DFT results

| crystal | symmetry | system | lab value | theory | remark | surface energy [J/m²] |
|---|---|---|---|---|---|---|
| Ga1 In1 N1 Sb1 (11-20) surface | R3m, No. 160 | d_slab = 3.9 Å | - | r2SCAN meta-GGA | - | 0.3 |
| Cu2 Mo1 Ti1 (100) surface | Pmn2_1, No. 31 | d_slab = 4.4 Å | - | DFT (PBE) | - | 1.6 |
| Mo1 N2 Nb1 (11-20) surface | P-6m2, No. 187 | d_slab = 4.3 Å | - | r2SCAN meta-GGA | - | 2.6 |
| C3 Ta2 V1 (001) surface | Immm, No. 71 | d_slab = 9.2 Å | - | DFT (PBE) | doubtful: it includes the strain energy of another functional's geometry | 3.5 |
| wurtzite ZnSe (10-10) surface | - | d_slab = 14.0 Å | ZnSe (F-43m): surface energy 0.6 J/m² ((110) face, fracture energy, fracture experiments) | DFT (PBEsol) | doubtful: it includes the strain energy of another functional's geometry | 0.4 |
| gamma-LiAlO2 (001) surface | - | d_slab = 7.9 Å | - | rigid-ion Morse (force field) | - | 2.0 |
| O4 Si1 Sn1 (100) surface | Pmn2_1, No. 31 | d_slab = 5.9 Å | - | SevenNet-l3i5 (machine-learned potential) | - | 0.6 |
| Au1 Pt3 (001) surface | C2/c, No. 15 | d_slab = 9.1 Å | - | PET-OMAD-S (machine-learned potential) | - | 1.5 |
| Al2 Ni1 Ru1 (110) surface | P4/mmm, No. 123 | d_slab = 6.3 Å | - | r2SCAN meta-GGA | doubtful: it includes the strain energy of another functional's geometry | 2.1 |
| Sc3Al2N5 | C2/m | (100) surface, 13.2 Å film | - | r2SCAN meta-GGA | - | 3.1 |
| Mo2 W1 (001) surface | Fmmm, No. 69 | d_slab = 6.7 Å | - | DFT (PBE) | doubtful: it includes the strain energy of another functional's geometry | 2.9 |
| InAlSb2 | R3m | (11-20) surface, 4.4 Å film | - | DFT (PBEsol) | - | 0.5 |
| MnNiAl2 | P4/mmm | (110) surface, 4.0 Å film | - | r2SCAN meta-GGA | - | 1.7 |
| As1 Mo2 P1 (100) surface | Pmn2_1, No. 31 | d_slab = 9.9 Å | - | DFT (PBE) | - | 1.7 |
| Cl1 Na1 (110) surface | - | d_slab = 18.1 Å | Cl1 Na1 (Fm-3m): surface energy 0.3 J/m² (in air, splitting) | r2SCAN meta-GGA | doubtful: it includes the strain energy of another functional's geometry | 0.4 |
| CuPt-ordered InAlP2 (11-20) surface | R3m, No. 160 | d_slab = 4.0 Å | - | PET-MAD-S 1.6 (machine-learned potential) | - | 0.7 |
| O4 Si1 Ti1 (100) surface | Cmmm, No. 65 | d_slab = 15.6 Å | - | DFT (PBEsol) | - | 0.9 |
| Ta2 W1 (100) surface | Fmmm, No. 69 | d_slab = 4.8 Å | - | DFT (PBE) | doubtful: it includes the strain energy of another functional's geometry | 3.1 |
| B1 C5 Li1 (010) surface | Amm2, No. 38 | d_slab = 3.8 Å | - | PBEsol+D3(BJ) | doubtful: it includes the strain energy of another functional's geometry | 4.1 |
| As2 Mo1 (100) surface | C2/m, No. 12 | d_slab = 15.8 Å | - | r2SCAN meta-GGA | doubtful: it includes the strain energy of another functional's geometry | 1.2 |
| C6 Pb1 Si5 (10-10) surface | P31m, No. 157 | d_slab = 4.8 Å | - | SevenNet-l3i5+D3(BJ) (machine-learned potential) | - | 2.9 |
| Cd1 Na4 S4 Zn1 (001) surface | I222, No. 23 | d_slab = 16.3 Å | - | r2SCAN meta-GGA | - | 0.3 |
| marcasite-type FeSe2 (010) surface | - | d_slab = 14.5 Å | - | r²SCAN+rVV10 | doubtful: it includes the strain energy of another functional's geometry | 1.4 |
| cubic Ag2O (111) surface | - | d_slab = 11.1 Å | - | revTPSS | doubtful: it includes the strain energy of another functional's geometry | 0.5 |